Calculated properties

Crystal  Case  Theory  Remark  Result
hydrogenated amorphous carbon (a-C:H) with 36% H (modelled as C96H54)  reaction C-C + HBr → C-Br + H-C of one molecule with one C-C bond, at one 1.55 Å bond picked for a low product, with the attacked C bonded to 1 H and 2 C, and the leaving C to 1 H and 3 C at angles of 103°, 114° and 117° to the bond  PBE0-D3(BJ) on r2SCAN+rVV10 geometries  the glass is a bond-switching model  calculated band gap at Γ of the host cell before the molecule is added 3.52 eV
amorphous organosilicate dielectric (SiCOH) averaging 0.33 methyl groups per silicon atom (simulated as Si30C10O55H30)  reaction Si-O + H2S → Si-SH + H-O of one molecule with one Si-O bond, at one 1.6 Å bond picked as typical, with the attacked Si bonded to 4 O, and the leaving O to 2 Si at an angle of 145° to the bond  PBE0-D3(BJ) on r2SCAN+rVV10 geometries  the glass is a bond-switching model  calculated band gap at Γ of the host cell before the molecule is added 7.95 eV; calculated Eg (supercell, Γ, pre-reaction complex) 6.53 eV; calculated E_LUMO − E_HOMO at Γ for the TS cell 6.19 eV; calculated zone-center band gap of the reacted supercell 6.59 eV
non-crystalline SiBCN with 8 atom % H (represented by Si28B24N54C8H10)  reaction B-N + CH3OH → B-OCH3 + H-N of one molecule with one B-N bond, at one 1.46 Å bond picked for a low transition state, with the attacked B bonded to 2 N and 1 C, and the leaving N to 1 B and 2 Si at angles of 109° and 114° to the bond  PBE0-D3(BJ) on r2SCAN+rVV10 geometries  the glass is a bond-switching model; this glass's gap and easiest reactions may be those of defects  calculated band gap at Γ of the host cell before the molecule is added 4.09 eV; calculated Eg (supercell, Γ, pre-reaction complex) 4.54 eV
CaMgSi2O6 (amorphous)  reaction Mg-O + NH3 → Mg-NH2 + H-O of one molecule with one Mg-O bond, at one 1.96 Å bond picked as typical, with the attacked Mg bonded to 4 O, and the leaving O to 1 Si, 1 Mg and 1 Ca at angles of 104° and 127° to the bond  PBE0-D3(BJ) on r2SCAN+rVV10 geometries  a learned potential made the glass; the attacked bond doesn't fully break  calculated E_LUMO − E_HOMO at Γ for the TS cell 6.10 eV; calculated zone-center band gap of the reacted supercell 5.68 eV
a-SiOₓ (x = 1.5, Si44O66 model)  reaction Si-O + HCl → Si-Cl + H-O of one molecule with one Si-O bond, at one 1.63 Å bond picked as typical, with the attacked Si bonded to 4 O, and the leaving O to 2 Si at an angle of 156° to the bond  PBE0-D3(BJ) on r2SCAN+rVV10 geometries  the glass is a bond-switching model  calculated band gap at Γ of the host cell before the molecule is added 4.58 eV; calculated Eg (supercell, Γ, pre-reaction complex) 4.62 eV; calculated E_LUMO − E_HOMO at Γ for the TS cell 4.56 eV; calculated zone-center band gap of the reacted supercell 4.44 eV
amorphous Si52N56H16 (a model of Si-rich SiN:H at 13 at.% H concentration)  reaction Si-N + HCl → Si-Cl + H-N of one molecule with one Si-N bond, at one 1.71 Å bond picked as typical, with the attacked Si bonded to 4 N, and the leaving N to 3 Si at angles of 105° and 117° to the bond  PBE0-D3(BJ) on r2SCAN+rVV10 geometries  the glass is a bond-switching model  calculated band gap at Γ of the host cell before the molecule is added 3.99 eV; calculated Eg (supercell, Γ, pre-reaction complex) 3.97 eV
Al2SiO5 (amorphous)  reaction Al-O + HCl → Al-Cl + H-O of one molecule with one Al-O bond, at one 1.91 Å bond picked as typical, with the attacked Al bonded to 6 O, and the leaving O to 3 Al at angles of 95° and 164° to the bond  PBE0-D3(BJ) on r2SCAN+rVV10 geometries  a learned potential made the glass  calculated band gap at Γ of the host cell before the molecule is added 6.51 eV
Si2N2O (amorphous)  reaction Si-N + HCl → Si-Cl + H-N of one molecule with one Si-N bond, at one 1.72 Å bond picked for a low transition state, with the attacked Si bonded to 1 O and 3 N, and the leaving N to 3 Si at angles of 87° and 122° to the bond  PBE0-D3(BJ) on r2SCAN+rVV10 geometries  a learned potential made the glass; the highest of 2 saddles; the attacked bond doesn't fully break  calculated E_LUMO − E_HOMO at Γ for the TS cell 4.96 eV
HfAl2O5 (amorphous)  reaction Hf-O + HBr → Hf-Br + H-O of one molecule with one Hf-O bond, at one 2.07 Å bond picked as typical, with the attacked Hf bonded to 7 O, and the leaving O to 1 Al and 2 Hf at angles of 109° and 114° to the bond  PBE0-D3(BJ) on r2SCAN+rVV10 geometries  a learned potential made the glass  calculated band gap at Γ of the host cell before the molecule is added 6.57 eV
amorphous SiOCN with 11% H (modelled as Si40O40N18C10H14)  reaction Si-O + CH3OH → Si-OCH3 + H-O of one molecule with one Si-O bond, at one 1.64 Å bond picked as typical, with the attacked Si bonded to 2 O and 2 C, and the leaving O to 2 Si at an angle of 120° to the bond  PBE0-D3(BJ) on r2SCAN+rVV10 geometries  the glass is a bond-switching model; the attacked bond doesn't fully break  calculated E_LUMO − E_HOMO at Γ for the TS cell 5.46 eV; calculated zone-center band gap of the reacted supercell 5.74 eV
amorphous sp²-bonded BN  reaction B-N + HCl → B-Cl + H-N of one molecule with one B-N bond, at one 1.45 Å bond picked for a low transition state, with the attacked B bonded to 3 N, and the leaving N to 3 B at angles of 112° and 115° to the bond  PBE0-D3(BJ) on r2SCAN+rVV10 geometries  the glass is a bond-switching model  calculated band gap at Γ of the host cell before the molecule is added 4.03 eV; calculated Eg (supercell, Γ, pre-reaction complex) 4.01 eV
amorphous Hf2Si2O5N2  reaction Hf-O + HCl → Hf-Cl + H-O of one molecule with one Hf-O bond, at one 2.02 Å bond picked for a low transition state, with the attacked Hf bonded to 3 O and 2 N, and the leaving O to 1 Si and 1 Hf at an angle of 104° to the bond  PBE0-D3(BJ) on r2SCAN+rVV10 geometries  a learned potential made the glass; the attacked bond doesn't fully break  calculated E_LUMO − E_HOMO at Γ for the TS cell 4.97 eV; calculated zone-center band gap of the reacted supercell 4.99 eV
amorphous In2O3  reaction In-O + CH3OH → In-OCH3 + H-O of one molecule with one In-O bond, at one 2.24 Å bond picked for a low transition state, with the attacked In bonded to 5 O, and the leaving O to 4 In at angles of 97°, 101° and 135° to the bond  PBE0-D3(BJ) on r2SCAN+rVV10 geometries  a learned potential made the glass  calculated band gap at Γ of the host cell before the molecule is added 2.91 eV
GeSe (amorphous)  reaction Ge-Se + HF → Ge-F + H-Se of one molecule with one Ge-Se bond, at one 2.37 Å bond picked as typical, with the attacked Ge bonded to 2 Se and 2 Ge, and the leaving Se to 2 Ge at an angle of 107° to the bond  PBE0-D3(BJ) on r2SCAN+rVV10 geometries  a learned potential made the glass  calculated band gap at Γ of the host cell before the molecule is added 1.92 eV; calculated Eg (supercell, Γ, pre-reaction complex) 1.97 eV; calculated E_LUMO − E_HOMO at Γ for the TS cell 1.89 eV; calculated zone-center band gap of the reacted supercell 1.88 eV
TiO2 (amorphous)  reaction Ti-O + H2S → Ti-SH + H-O of one molecule with one Ti-O bond, at one 1.94 Å bond picked as typical, with the attacked Ti bonded to 6 O, and the leaving O to 3 Ti at angles of 113° and 134° to the bond  PBE0-D3(BJ) on r2SCAN+rVV10 geometries  a learned potential made the glass; the molecule splits at another bond first  calculated zone-center band gap of the reacted supercell 3.79 eV
amorphous Na2Si2O5  reaction Si-O + HF → Si-F + H-O of one molecule with one Si-O bond, at one 1.61 Å bond picked as typical, with the attacked Si bonded to 4 O, and the leaving O to 2 Si at an angle of 162° to the bond  PBE0-D3(BJ) on r2SCAN+rVV10 geometries  a learned potential made the glass  calculated band gap at Γ of the host cell before the molecule is added 6.20 eV; calculated Eg (supercell, Γ, pre-reaction complex) 6.22 eV; calculated zone-center band gap of the reacted supercell 6.25 eV
Y2O3 (amorphous)  reaction Y-O + NH3 → Y-NH2 + H-O of one molecule with one Y-O bond, at one 2.21 Å bond picked as typical, with the attacked Y bonded to 6 O, and the leaving O to 4 Y at angles of 94°, 106° and 132° to the bond  r2SCAN+rVV10  a learned potential made the glass; the attacked bond doesn't fully break  calculated zone-center band gap of the reacted supercell 3.98 eV
La2Hf2O7 (amorphous)  reaction La-O + HF → La-F + H-O of one molecule with one La-O bond, at one 2.55 Å bond picked as typical, with the attacked La bonded to 8 O, and the leaving O to 1 Hf and 3 La at angles of 90°, 102° and 103° to the bond  r2SCAN+rVV10  a learned potential made the glass  calculated band gap at Γ of the host cell before the molecule is added 4.23 eV
Nb2O5 (amorphous)  reaction Nb-O + NH3 → Nb-NH2 + H-O of one molecule with one Nb-O bond, at one 2.05 Å bond picked as typical, with the attacked Nb bonded to 7 O, and the leaving O to 2 Nb at an angle of 110° to the bond  r2SCAN+rVV10  a learned potential made the glass; the attacked bond doesn't fully break  calculated E_LUMO − E_HOMO at Γ for the TS cell 3.02 eV; calculated zone-center band gap of the reacted supercell 2.93 eV
GeS2 (amorphous)  reaction S-S + HCl → S-Cl + H-S of one molecule with one S-S bond, at one 2.06 Å bond picked as typical, with the attacked S bonded to 1 S and 1 Ge, and the leaving S to 1 S and 1 Ge at an angle of 95° to the bond  PBE0-D3(BJ) on r2SCAN+rVV10 geometries  a learned potential made the glass  calculated band gap at Γ of the host cell before the molecule is added 3.00 eV; calculated Eg (supercell, Γ, pre-reaction complex) 3.04 eV; calculated zone-center band gap of the reacted supercell 3.11 eV
Al3O3N (amorphous)  reaction Al-O + NH3 → Al-NH2 + H-O of one molecule with one Al-O bond, at one 1.98 Å bond picked as typical, with the attacked Al bonded to 3 O and 2 N, and the leaving O to 3 Al at angles of 88° and 123° to the bond  PBE0-D3(BJ) on r2SCAN+rVV10 geometries  a learned potential made the glass  calculated band gap at Γ of the host cell before the molecule is added 5.47 eV; calculated Eg (supercell, Γ, pre-reaction complex) 5.50 eV; calculated E_LUMO − E_HOMO at Γ for the TS cell 5.49 eV; calculated zone-center band gap of the reacted supercell 5.61 eV
GeSe2 (amorphous)  reaction Ge-Se + NH3 → Ge-NH2 + H-Se of one molecule with one Ge-Se bond, at one 2.4 Å bond picked for a low product, with the attacked Ge bonded to 4 Se, and the leaving Se to 1 Se and 1 Ge at an angle of 108° to the bond  r2SCAN+rVV10  a learned potential made the glass; the highest of 2 saddles; a higher saddle may lie on the way  calculated E_LUMO − E_HOMO at Γ for the TS cell 1.00 eV
amorphous SnO2  reaction Sn-O + H2O → Sn-OH + H-O of one molecule with one Sn-O bond, at one 2.05 Å bond picked as typical, with the attacked Sn bonded to 6 O, and the leaving O to 3 Sn at angles of 102° and 130° to the bond  PBE0-D3(BJ) on r2SCAN+rVV10 geometries  a learned potential made the glass; the attacked bond doesn't fully break  calculated E_LUMO − E_HOMO at Γ for the TS cell 2.94 eV; calculated zone-center band gap of the reacted supercell 3.21 eV
LaAlO3 (amorphous)  reaction Al-O + H2 → Al-H + H-O of one molecule with one Al-O bond, at one 1.81 Å bond picked as typical, with the attacked Al bonded to 5 O, and the leaving O to 2 Al and 1 La at angles of 114° and 125° to the bond  PBE0-D3(BJ) on r2SCAN+rVV10 geometries  a learned potential made the glass  calculated band gap at Γ of the host cell before the molecule is added 6.04 eV; calculated Eg (supercell, Γ, pre-reaction complex) 6.08 eV
amorphous Si46N32C26H28 (SiCN:H, [H] = 21 at.%)  reaction Si-H + H2 → Si-H + H2 of one molecule with one Si-H bond, at one 1.49 Å bond picked for a low transition state, with the attacked Si bonded to 1 H, 1 N and 2 C, and the leaving H to 1 Si  r2SCAN+rVV10  the glass is a bond-switching model; this glass's gap and easiest reactions may be those of defects  calculated band gap at Γ of the host cell before the molecule is added 1.77 eV; calculated Eg (supercell, Γ, pre-reaction complex) 1.76 eV; calculated E_LUMO − E_HOMO at Γ for the TS cell 1.39 eV; calculated zone-center band gap of the reacted supercell 1.75 eV
Si4O5N2 (amorphous)  reaction Si-N + HCl → Si-Cl + H-N of one molecule with one Si-N bond, at one 1.71 Å bond picked as typical, with the attacked Si bonded to 1 O and 3 N, and the leaving N to 3 Si at angles of 113° and 119° to the bond  PBE0-D3(BJ) on r2SCAN+rVV10 geometries  a learned potential made the glass  calculated band gap at Γ of the host cell before the molecule is added 6.73 eV; calculated Eg (supercell, Γ, pre-reaction complex) 6.71 eV
Ta3N5 (amorphous)  reaction Ta-N + CH3OH → Ta-OCH3 + H-N of one molecule with one Ta-N bond, at one 1.91 Å bond picked for a low product, with the attacked Ta bonded to 6 N, and the leaving N to 3 Ta at angles of 95° and 112° to the bond  PBE0-D3(BJ) on r2SCAN+rVV10 geometries  a learned potential made the glass; the molecule falls apart with no barrier; the attacked bond doesn't fully break  calculated zone-center band gap of the reacted supercell 2.88 eV
hydrogenated amorphous silicon carbide (SiC:H) with 42% H (modelled as Si40C44H60)  reaction Si-C + HCl → Si-Cl + H-C of one molecule with one Si-C bond, at one 1.9 Å bond picked for a low transition state, with the attacked Si bonded to 4 C, and the leaving C to 4 Si at angles of 84°, 104° and 136° to the bond  PBE0-D3(BJ) on r2SCAN+rVV10 geometries  the glass is a bond-switching model; the highest of 2 saddles  calculated E_LUMO − E_HOMO at Γ for the TS cell 3.94 eV
amorphous Zn2SiO4  reaction Si-O + H2 → Si-H + H-O of one molecule with one Si-O bond, at one 1.6 Å bond picked as typical, with the attacked Si bonded to 4 O, and the leaving O to 1 Si and 2 Zn at angles of 96° and 149° to the bond  PBE0-D3(BJ) on r2SCAN+rVV10 geometries  a learned potential made the glass; reducing the cations instead may be far more favourable; the attacked bond doesn't fully break  calculated E_LUMO − E_HOMO at Γ for the TS cell 4.25 eV; calculated zone-center band gap of the reacted supercell 4.47 eV
amorphous La2Si2O7  reaction La-O + HBr → La-Br + H-O of one molecule with one La-O bond, at one 2.64 Å bond picked as typical, with the attacked La bonded to 8 O, and the leaving O to 1 Si and 3 La at angles of 94°, 98° and 113° to the bond  PBE0-D3(BJ) on r2SCAN+rVV10 geometries  a learned potential made the glass  calculated band gap at Γ of the host cell before the molecule is added 6.96 eV
InGaZnO4 (amorphous)  reaction In-O + HF → In-F + H-O of one molecule with one In-O bond, at one 2.13 Å bond picked as typical, with the attacked In bonded to 6 O, and the leaving O to 1 Ga and 2 In at angles of 98° and 136° to the bond  r2SCAN+rVV10  a learned potential made the glass; the molecule falls apart with no barrier; the attacked bond doesn't fully break  calculated zone-center band gap of the reacted supercell 1.41 eV
MgAl2O4 (amorphous)  reaction Al-O + HF → Al-F + H-O of one molecule with one Al-O bond, at one 1.77 Å bond picked as typical, with the attacked Al bonded to 4 O, and the leaving O to 1 Al and 3 Mg at angles of 104°, 115° and 128° to the bond  PBE0-D3(BJ) on r2SCAN+rVV10 geometries  a learned potential made the glass; the molecule falls apart with no barrier; the attacked bond doesn't fully break  calculated zone-center band gap of the reacted supercell 6.09 eV